Calculated properties

Task: estimate the r2SCAN+rVV10 result for ZnTe(110) (F4̄3m) with a TaB₂(101̄1) (P6/mmm) overlayer.
Answer: shortest interatomic distance across the interface 2.19 angstrom and interfacial dipole energy -0.00758 eV

Q: What does r2SCAN+rVV10 with HSE06 band edges give for ScPd₃(100) (Pm3̄m)/TmNiSb(100) (F4̄3m) (remark: this method failed a lab check: a barrier's change between two metals on one substrate; 4f levels left out)?
A: The barrier height Φ_Bn is 0.253 eV and the barrier height Φ_Bp is 0.130 eV.

Q: What does r2SCAN with HSE06 band edges give for GaPt on amorphous SiO2 (remark: a learned potential made the glass; doubtful)?
A: The barrier height Φ_Bp is 4.90 eV.

Task: estimate the r2SCAN+rVV10 with HSE06 band edges result for Pnma Sr2Si(100) on Fm-3m YN(100).
Answer: VBO (Sr₂Si relative to YN) 1.48 eV and CBO (Sr₂Si relative to YN) 1.21 eV

Task: estimate the r2SCAN+rVV10 result for MgSe₂(100) (Pa3̄) with an IrGe₄(101̄1) (P3₁21) overlayer (remark: this method failed a lab check: work of separation).
Answer: work of separation 0.735 J m-2

Task: estimate the HSE06 + spin-orbit coupling result for the junction between InGaSb (37.5% In) and InAlSb (37.5% In) on a (001) In₀.₂₅Al₀.₇₅Sb substrate.
Answer: CBO (In₀.₃₇₅Al₀.₆₂₅Sb relative to In₀.₃₇₅Ga₀.₆₂₅Sb) 0.727 eV, VBO (In₀.₃₇₅Ga₀.₆₂₅Sb relative to In₀.₃₇₅Al₀.₆₂₅Sb) 0.264 eV, calculated E_g(In₀.₃₇₅Ga₀.₆₂₅Sb) 0.257 eV and calculated E_g(In₀.₃₇₅Al₀.₆₂₅Sb) 1.25 eV

Q: What does r2SCAN+rVV10 give for W(100) (Im3̄m) with an YB₄(001) (P4/mbm) overlayer?
A: The work of separation is 6.03 J m-2, the shortest interatomic distance across the interface is 2.18 angstrom and the V_CPD is 0.303 eV.

Task: estimate the r2SCAN+rVV10 with HSE06 band edges result for Ima2 Ca2Al2O5(010) on Pca21 HfO2(110).
Answer: VBO (Ca₂Al₂O₅ relative to HfO₂) 0.593 eV and CBO (Ca₂Al₂O₅ relative to HfO₂) -0.159 eV

Task: estimate the r2SCAN+rVV10 result for Pm-3m ErMg(100) on Cmce BaSiN2(010) (remark: this method failed a lab check: work of separation).
Answer: work of separation 0.631 J m-2

Q: What does r2SCAN+rVV10 give for ZnS(110) (F4̄3m) with an In(110) (I4/mmm) overlayer, coincidence cell 2 (remark: this method failed a lab check: work of separation)?
A: The work of separation is 0.494 J m-2.

Task: estimate the r2SCAN+rVV10 result for Nb₅N₆(0001) (P6₃/mcm) with a Pt(111) (Fm3̄m) overlayer.
Answer: work of separation 3.34 J m-2, shortest interatomic distance across the interface 2.43 angstrom and V_CPD 2.21 eV

Q: What does HSE06 give for Ba₃Bi₂TeO₉ (No. 165)?
A: The calculated band gap is 3.11 eV.

Task: estimate the r2SCAN+rVV10 with HSE06 band edges result for RuSb₂(101) (Pnnm) with a Xe(100) (Fm3̄m) overlayer.
Answer: VBO (Xe relative to RuSb₂) -3.38 eV and CBO (Xe relative to RuSb₂) 3.06 eV

Task: estimate the r2SCAN+rVV10 with HSE06 band edges result for monolayer α-In₂Se₃ (tetrahedral In down) contacted by Pb(110) (remark: this method failed a lab check: a barrier's change between two contacts, against spectra).
Answer: barrier height Φ_Bn 0.170 eV and barrier height Φ_Bp 1.37 eV

Q: What does r2SCAN+rVV10 give for Ccce AuSn4(001) on Cmcm CsCuO(110)?
A: The shortest interatomic distance across the interface is 3.66 angstrom and the interfacial dipole energy is 2.57 eV.

Q: What does r2SCAN+rVV10 give for I4/mmm HfH2(112) on P6222 TaGe2(10-10)?
A: The work of separation is 3.11 J m-2, the shortest interatomic distance across the interface is 1.93 angstrom and the V_CPD is -0.593 eV.